Computed values

compound; space group; case; functional; remark; ΔE_sub [eV]
CaIn2O4 (calcium indium oxide); I41/amd, no. 141; La-on-Ca substitution, 1 in 4; MACE-MPA-0 (machine-learned potential); -; -0.93
intermetallic RuAl2; I4/mmm, no. 139; Mn-on-Ru substitution, 1 in 9; DFT-PBEsol; doubtful: it includes the strain energy of another functional's geometry; 1.27